r2SCAN+U+rVV10 shifted to the HSE06 gap gives CrBr2F2 (space group Cmmm) a refractive index at long wavelengths of 4.08 and a refractive index at 589 nm of 1.47.
r2SCAN with HSE06 band edges predicts that Ti on the Zn site (TiZn) in zincite (zinc monoxide) (Δμ at the growth limit of lowest defect ΔH_f) (remark: further charges may be stable) has a formation energy with Fermi level in mid gap of -1.66 eV.
r2SCAN + SOC gives ordered Sn0.8Ge0.2Te0.8Se0.2 (space group R3m) (remark: The undoped crystal's own electrons and holes change the coefficient by 10 μV/K or more up to 10¹⁸ per cm³ at 300 K, up to 10¹⁹ at 600 K and up to 10²⁰ at 900 K, and the second set's often at heavier doping and lower temperature too. Those values, of which some even have their sign reversed, hang on the gap, and on giving electrons and holes the same relaxation time. r2SCAN usually makes a gap too narrow. HSE06 gives these bands a gap of 0.17 eV) a undoped conductivity over relaxation time (c, 300 K) of 0.18 ×10¹⁸ per Ω m s, a undoped conductivity over relaxation time (c, 600 K) of 1.1 ×10¹⁸ per Ω m s and a undoped conductivity over relaxation time (c, 900 K) of 3.5 ×10¹⁸ per Ω m s.
r2SCAN + SOC predicts that the hafnium vanadium sulfide Hf3VS8 (space group C2/m) has an orbital moments (spins along [0.46 0 1], V) of -0.027 μB and an orbital moments (spins along b, V) of -0.021 μB.